Crystal	Space group	Case	Functional	Remark	Result
ZnPd$_{5}$Ti$_{4}$	P4/mmm	neutral missing Ti atom (site 2 of 2), relative to the pure elements, supercell of 40 atoms	BEEF-vdW	doubtful: it includes the strain energy of another functional's geometry	defect formation energy 1.41 eV
Li3MgAl4	P-4m2	Ag substituting for Li (14-fold site), 1 in 12	PBEsol	-	density of states within about 0.4 eV of the Fermi level 0.334 states/eV per atom
Hg$_{2}$SiTe$_{4}$	I$\bar{4}$2m	-	r2SCAN	-	mean electron mass 0.12 electron masses
NbRhAs	Pnma	-	PET-MAD-S 1.6 (machine-learned potential)	-	shear modulus (Hill average) 59.75 GPa; Young's modulus (Hill average) 163.3 GPa; highest zone-centre vibration of the computed cell 286.3 cm⁻¹; Poisson's ratio (Hill average) 0.367; longitudinal speed of sound in a polycrystal 5.397 km/s; transverse speed of sound in a polycrystal 2.477 km/s
AgMnO4	P21/c	(010) surface, 12.5 Å film	PBEsol	-	calculated band gap 0.76 eV
Sn$_{2}$CaS$_{5}$	Pmmn	2D form, N = 3 layers	N12	-	mean electron mass 0.31 electron masses
α-As2Te3	C2/m	Fe substituting for Te (site 3 of 3), 1 in 18	r2SCAN+rVV10	-	substitution energy 2.19 eV
TiZr$_{3}$As$_{4}$	P3m1	neutral missing Ti atom, supercell of 32 atoms	r2SCAN+D3(BJ)	-	density of states within about 0.4 eV of the Fermi level 0.412 states/eV per atom
Ni$_{4}$Co$_{2}$FeMn	P$\bar{4}$m2	Li-for-Mn substitution, 1/4 substitution	r2SCAN	-	lattice constant a 3.526 Å; lattice constant c 7.093 Å; mean distance from the doped site to its 12 nearest neighbours 2.491 Å; change in volume per atom -0.347 %
Hf2ZrIr9	P4/mmm	Ta substituting for Hf, 1 in 4	HSE06	-	substitution energy 0.03 eV
wurtzite-derived MgGeN$_{2}$	-	Pd-for-Ge substitution, 1/8 substitution	HSE06	-	calculated gap between filled and empty levels 1.465 eV; net spin moment of the cell 2 μB; largest spin moment on one atom 0.790 μB
Hf2ZrNbS8	Pm	sheet, 2 layers	r2SCAN+D3(BJ)	-	cleavage energy 0.39 J/m²